First-principles data

formula & symmetry & method & result \\
\hline
ScPbSe2I & I-4m2 & MACE-MPA-0 (machine-learned potential) & incompressibility 36 GPa \\
ilmenite-type ZnSiO3 & R-3 & RPBE & calculated energy band gap 4.0 eV \\